DFT results

| compound | system | theory | remark | VBM at Γ relative to the vacuum level above [eV] | fraction of the VBM probability density in layer 1 from the bottom [%] | fraction of the VBM probability density in layer 2 from the bottom [%] | fraction of the VBM probability density in layer 3 from the bottom [%] | fraction of the VBM probability density in layer 4 from the bottom [%] | fraction of the VBM probability density in layer 5 from the bottom [%] |
|---|---|---|---|---|---|---|---|---|---|
| a 5-layer stack of WSe2 in AbA BcB CbC BcB CaC stacking | sites lettered from the bottom, anions in capitals | r²SCAN+rVV10 | not checked against measurements | -5.116 | 4 | 22 | 37 | 29 | 8 |
| a 5-layer stack of WS2 in AbA BcB CaC AcA CaC stacking | sites lettered from the bottom, anions in capitals | r²SCAN+rVV10 | not checked against measurements | -5.343 | 3 | 20 | 40 | 31 | 7 |